## KZn2(BO3)Br2 [#155]
DFT-r2SCAN results
electronic dielectric constant: 2.56
phonon contribution to the static permittivity: 2.30
refractive index n: 1.60
birefringence Δn: 0.037
sub-gap reflectivity R: 0.053
electronic dipole polarizability: 16.5 Å³ per formula unit